Compound; Space group; Case; Functional; Remark; Shortest distance from F to the nearest F [Å]; Shortest distance from F to the nearest Zr [Å]; Shortest distance from F to the nearest Si [Å]; Shortest distance from Zr to the nearest Zr [Å]; Shortest distance from Zr to the nearest Si [Å]; Shortest distance from Si to the nearest Si [Å]
zirconium disilicide; #63; F randomly substituted for Si, 9% of Si sites, equivalent to 5.9 per 100 total lattice sites; GGA-PBEsol; many defects may have changed form on relaxing; 2.36; 2.11; 1.81; 3.18; 2.62; 2.29